Simulation summary

1. CuRhBaSb2 in #129: DFT (r2SCAN) ε1 at 633 nm -2.3, imaginary part of the dielectric constant at a wavelength of 633 nm 11
2. Fe2Ni9Au in P4/mmm: DFT (r2SCAN) Fe 3d partial density of states at the Fermi level per eV per Fe atom 0.25, Ni 3d partial density of states at the Fermi level per eV per Ni atom 0.66, Au 5d partial density of states at the Fermi level per eV per Au atom 0.18